Crystal, Space group, System, Method, DOS within ~0.2 eV of E_F [states/eV per atom], Spin polarization ratio near the Fermi energy [%], Maximum atom-resolved spin moment [μB]
SmCuSb2, P4/nmm, "(100) surface, 4.3 Å film", DFT-r2SCAN, 0.929, 73.94, 5.716